Calculations on AlSc2In (Pmmm) (on the lattice of MgSc2In) with MACE-MPA-0 (machine-learned potential) yield a frequency of the lowest Γ-point optical mode (negative values denote imaginary frequencies) of 101.7 cm^-1. Calculations on RbAgNa2SeS (Imm2) with HSE06 yield a volume per atom of 26.8 Å3/atom. Calculations on MgBeGe2As3P (P1) with r²SCAN yield a formation energy per atom of -0.28 eV atom⁻¹. Calculations on ZrNbAs (I4/mmm) with HSE06 yield an elastic stiffness c44 of 76.32 GPa and a Poisson's ratio (Voigt–Reuss–Hill average) of 0.336.